Simulation summary

Measurements on Th (Fm-3m) find a work function of 3.5 eV (photoelectric). r2SCAN+rVV10 gives fcc Th(331) a work function of 3.21 eV.

r2SCAN predicts that orthorhombic MnCoP(112) (space group Pnma, no. 62) has a surface energy of 1.69 J/m².

r2SCAN predicts that rhombohedral NaCu₂Ga (space group R-3m, no. 166) has a volume of 19.7 Å³ per atom.

r2SCAN predicts that tetragonal Ho₂Pd₂Pb(201) (space group P4/mbm, no. 127) has a work function of 3.64 eV.